Computed values

PdSe₅Ta₂ (Cmcm, no. 63), 2D sheet, 1L
functional: r²SCAN+D3(BJ)
enthalpy of formation: -0.70 eV per atom

Bi₇InLiSbTe₁₄ (Pm, no. 6)
functional: PBE+D3
remark: doubtful: it includes the strain energy of another functional's geometry
enthalpy of formation: -0.28 eV per atom